formula & symmetry & system & functional & result \\
\hline
BaAuSeF & P4/nmm & - & LDA & elastic modulus C$_{13}$ 68.44 GPa; elastic modulus C$_{33}$ 86.97 GPa; elastic modulus C$_{44}$ 18.93 GPa; ν$_{H}$ 0.370; polycrystalline P-wave velocity 3.564 km s⁻¹; S-wave velocity of the polycrystalline material 1.621 km s⁻¹ \\
InTaNi$_{2}$ & P4/mmm & in the unit cell of AlTaNi$_{2}$ & r²SCAN & elastic modulus C$_{13}$ 285.8 GPa; elastic modulus C$_{33}$ 350.6 GPa; elastic modulus C$_{44}$ 151.7 GPa; ν$_{H}$ 0.399 \\
Al$_{5}$MoRh$_{4}$ & P4/mmm & in the unit cell of Ti$_{5}$MoRh$_{4}$ & r²SCAN & elastic modulus C$_{13}$ 93.86 GPa; elastic modulus C$_{33}$ 259.5 GPa; elastic modulus C$_{44}$ 84.42 GPa; max. atomic spin moment m$_{s}$ 1.125 μ_B; ν$_{H}$ 0.317 \\
Sr$_{2}$CoH$_{5}$ & I4mm & - & r²SCAN & elastic modulus C$_{13}$ 20.93 GPa; elastic modulus C$_{33}$ 100.4 GPa; elastic modulus C$_{44}$ 27.85 GPa; ν$_{H}$ 0.221; polycrystalline P-wave velocity 4.811 km s⁻¹; S-wave velocity of the polycrystalline material 2.880 km s⁻¹ \\